Simulation summary

Formula  System  Method  Remark  Result
amorphous oxide of Ga and Zn in the atomic ratio 5:1  Ga atom (bonded to 4 O at 1.80 to 1.88 Å) (the higher in coupling of 2 such), quenched structure 4, no defects  HSE06 on r2SCAN geometries  such values missed their lab check; a learned potential made the glass  ⁷¹Ga quadrupole coupling C_Q (eQV_zz/h) 28.0 MHz
amorphous mixed oxide of indium, gallium and zinc in the atomic proportions 3:1:1  Ga atom (bonded to 4 O at 1.82 to 1.87 Å), quenched structure 6, no defects  HSE06 on r2SCAN geometries  such values missed their lab check; a learned potential made the glass  ⁷¹Ga quadrupole coupling C_Q (eQV_zz/h) 16.6 MHz
amorphous oxide of In and Ga in the atomic ratio 1:1  Ga atom (bonded to 4 O; 2.49 Å from the defect) at interstitial H (charge +1; as a hydroxyl; nearest metals Ga at 2.4 Å, Ga at 2.5 Å, Ga at 2.5 Å, Ga at 2.6 Å and In at 3.2 Å)  r2SCAN  such values missed their lab check; a learned potential made the glass  ⁷¹Ga quadrupole coupling C_Q (eQV_zz/h) 16.6 MHz; η (EFG) 0.73
amorphous oxide of In and Ga in the atomic ratio 1:5  Ga atom (bonded to 4 O at 1.83 to 1.91 Å), quenched structure 4, no defects  r2SCAN  such values missed their lab check; a learned potential made the glass  ⁷¹Ga quadrupole coupling C_Q (eQV_zz/h) -18.4 MHz; η (EFG) 0.62
amorphous In-Ga-Zn oxide (In:Ga:Zn = 1:1:2)  Ga atom (bonded to 4 O; 3.85 Å from the defect) at an O vacancy (charge 0; the missing O was bonded to 1 In, 1 Ga and 2 Zn; nearest metals Zn at 1.8 Å, In at 1.9 Å, Zn at 1.9 Å, Ga at 2.5 Å and Zn at 3.4 Å)  r2SCAN  such values missed their lab check; a learned potential made the glass  ⁷¹Ga quadrupole coupling C_Q (eQV_zz/h) 12.3 MHz; η (EFG) 0.55
amorphous Ga2O3  Ga atom (bonded to 4 O at 1.83 to 1.92 Å) (the higher in coupling of 2 such), defect-free, quenched sample 6  HSE06 on r2SCAN geometries  such values missed their lab check; a learned potential made the glass  ⁷¹Ga quadrupole coupling C_Q (eQV_zz/h) 33.4 MHz
amorphous In-Ga oxide (In:Ga = 2:1)  Ga atom (bonded to 4 O at 1.81 to 1.88 Å), defect-free, quenched sample 7  HSE06 on r2SCAN geometries  such values missed their lab check; a learned potential made the glass  ⁷¹Ga quadrupole coupling C_Q (eQV_zz/h) 14.5 MHz
amorphous mixed oxide of indium, gallium and zinc in the atomic proportions 1:4:1  Ga atom (bonded to 4 O at 1.81 to 1.87 Å) (the lower in coupling of 2 such), quenched structure 5, no defects  r2SCAN  such values missed their lab check; a learned potential made the glass  ⁷¹Ga quadrupole coupling C_Q (eQV_zz/h) -19.8 MHz; η (EFG) 0.17
amorphous mixed oxide of indium, gallium and zinc in the atomic proportions 3:2:1  Ga atom (bonded to 4 O at 1.84 to 1.91 Å), quenched structure 5, no defects  HSE06 on r2SCAN geometries  such values missed their lab check; a learned potential made the glass  ⁷¹Ga quadrupole coupling C_Q (eQV_zz/h) 15.9 MHz
amorphous mixed oxide of indium, gallium and zinc in the atomic proportions 1:2:1  Ga atom (bonded to 4 O; 3.80 Å from the defect) at interstitial H (charge -1; as H on metal; nearest metals Ga at 1.7 Å, In at 2.1 Å, Zn at 3.5 Å, Ga at 3.6 Å and Ga at 3.8 Å)  r2SCAN  such values missed their lab check; a learned potential made the glass; usually not the lowest form at this charge; includes a lasting rearrangement of the glass  ⁷¹Ga quadrupole coupling C_Q (eQV_zz/h) -16.5 MHz; η (EFG) 0.72
amorphous mixed oxide of indium, gallium and zinc in the atomic proportions 2:1:2  Ga atom (neighbours O at 1.81, 1.84 and 1.93 Å; H at 1.60 Å; nearest metal Ga at 3.05 Å; 1.6 Å from the defect) at an O vacancy holding two H (charge +2; as one H on metal and a hydroxyl; the missing O was bonded to 1 In, 1 Ga and 1 Zn; nearest metals Ga at 1.7 Å, In at 2.3 Å, Zn at 2.4 Å, In at 3.3 Å and Zn at 3.4 Å)  HSE06 on r2SCAN geometries  such values missed their lab check; a learned potential made the glass  ⁷¹Ga quadrupole coupling C_Q (eQV_zz/h) 24.0 MHz; η (EFG) 0.80
amorphous oxide of In and Ga in the atomic ratio 3:1  Ga atom (bonded to 4 O; 3.77 Å from the defect) at an O vacancy (charge +2; the missing O was bonded to 3 In and 1 Ga; nearest metals In at 2.1 Å, Ga at 2.4 Å, In at 2.5 Å, In at 2.7 Å and Ga at 3.3 Å)  HSE06 on r2SCAN geometries  such values missed their lab check; a learned potential made the glass; the sign means little, as η is near 1  ⁷¹Ga quadrupole coupling C_Q (eQV_zz/h) -6.1 MHz
amorphous mixed oxide of indium, gallium and zinc in the atomic proportions 1:3:2  Ga atom (bonded to 5 O; 3.29 Å from the defect) at interstitial H (charge -1; as H on metal; nearest metals In at 1.9 Å, Ga at 1.9 Å, Zn at 2.0 Å, Ga at 3.1 Å and Ga at 3.3 Å)  LAK on r2SCAN geometries  such values missed their lab check; a learned potential made the glass; usually not the lowest form at this charge  ⁷¹Ga quadrupole coupling C_Q (eQV_zz/h) 20.7 MHz
amorphous oxide of In and Ga in the atomic ratio 1:2  Ga atom (bonded to 5 O; 3.92 Å from the defect) (the lower in coupling of 2 such) at an O vacancy holding one H (charge +1; as H on metal; the missing O was bonded to 3 In and 1 Ga; nearest metals Ga at 1.9 Å, In at 2.1 Å, In at 2.3 Å, In at 2.7 Å and In at 3.6 Å)  HSE06 on r2SCAN geometries  such values missed their lab check; a learned potential made the glass; the sign means little, as η is near 1  ⁷¹Ga quadrupole coupling C_Q (eQV_zz/h) -22.9 MHz
amorphous oxide of Ga and Zn in the atomic ratio 2:1  Ga atom (bonded to 4 O; 1.97 Å from the defect) at an O vacancy with two H 3.4 and 5.8 Å away (charge +2; as one H on metal and a hydroxyl; the missing O was bonded to 2 Ga and 1 Zn; the metals nearest to the vacant site are Ga at 1.7 Å, Ga at 2.0 Å, Zn at 2.2 Å, Ga at 3.3 Å and Zn at 3.4 Å)  HSE06 on r2SCAN geometries  such values missed their lab check; a learned potential made the glass; includes a lasting rearrangement of the glass  ⁷¹Ga quadrupole coupling C_Q (eQV_zz/h) -17.7 MHz
amorphous oxide of Ga and Zn in the atomic ratio 1:2  Ga atom (bonded to 4 O; 3.93 Å from the defect) at an O vacancy (charge +2; the missing O was bonded to 1 Ga and 2 Zn; nearest metals Zn at 1.8 Å, Ga at 1.9 Å, Zn at 2.2 Å, Ga at 3.1 Å and Zn at 3.4 Å)  LAK on r2SCAN geometries  such values missed their lab check; a learned potential made the glass; includes a lasting rearrangement of the glass  ⁷¹Ga quadrupole coupling C_Q (eQV_zz/h) 12.8 MHz
amorphous Ga-Zn oxide (Ga:Zn = 1:1)  Ga atom (bonded to 4 O; 3.83 Å from the defect) at an O vacancy with one H 2.2 Å away (charge -1; as H on metal; the missing O was bonded to 2 Ga and 2 Zn; the metals nearest to the vacant site are Ga at 1.4 Å, Ga at 1.6 Å, Zn at 2.1 Å, Zn at 2.6 Å and Zn at 2.7 Å)  r2SCAN  such values missed their lab check; a learned potential made the glass; metals trap two of the electrons  ⁷¹Ga quadrupole coupling C_Q (eQV_zz/h) 23.7 MHz; η (EFG) 0.78
a-InGaZnO₄ model prepared by cooling at 3 K/ps  Ga atom (bonded to 4 O; 3.69 Å from the defect) at an O vacancy holding one H (charge -1; as H on metal; the missing O was bonded to 1 In, 1 Ga and 1 Zn; nearest metals Zn at 1.7 Å, In at 2.0 Å, Ga at 2.6 Å, Ga at 3.4 Å and Ga at 3.6 Å)  LAK on r2SCAN geometries  such values missed their lab check; a learned potential made the glass; metals trap two of the electrons, and in HSE06 such forms are almost never as stable as charge +1  ⁷¹Ga quadrupole coupling C_Q (eQV_zz/h) 14.3 MHz
amorphous mixed oxide of indium, gallium and zinc in the atomic proportions 2:3:1  Ga atom (bonded to 4 O; 2.47 Å from the defect) at an O vacancy holding two H (charge +2; as one H on metal and a hydroxyl; the missing O was bonded to 1 In and 2 Ga; nearest metals Ga at 1.8 Å, In at 2.2 Å, Ga at 2.5 Å, Ga at 3.4 Å and Ga at 3.8 Å)  HSE06 on r2SCAN geometries  such values missed their lab check; a learned potential made the glass  ⁷¹Ga quadrupole coupling C_Q (eQV_zz/h) 25.3 MHz
amorphous mixed oxide of indium, gallium and zinc in the atomic proportions 1:1:4  Ga atom (bonded to 4 O; 2.56 Å from the defect) at interstitial H (charge -1; as a hydroxyl; nearest metals Ga at 2.4 Å, Ga at 2.6 Å, Ga at 2.6 Å, Zn at 2.7 Å and Zn at 2.8 Å)  HSE06 on r2SCAN geometries  such values missed their lab check; a learned potential made the glass; it may ionize in a larger cell; metals trap two of the electrons, and in HSE06 such forms are almost never as stable as charge +1; includes a lasting rearrangement of the glass  ⁷¹Ga quadrupole coupling C_Q (eQV_zz/h) -11.1 MHz
amorphous mixed oxide of indium, gallium and zinc in the atomic proportions 4:1:1  Ga atom (bonded to 4 O; 2.46 Å from the defect) at interstitial H (charge -1; as a hydroxyl; nearest metals In at 2.4 Å, Ga at 2.5 Å, In at 2.5 Å, In at 2.6 Å and Zn at 2.7 Å)  LAK on r2SCAN geometries  such values missed their lab check; a learned potential made the glass; it may ionize in a larger cell; metals trap two of the electrons, and in HSE06 such forms are almost never as stable as charge +1; includes a lasting rearrangement of the glass; the sign means little, as η is near 1  ⁷¹Ga quadrupole coupling C_Q (eQV_zz/h) -4.5 MHz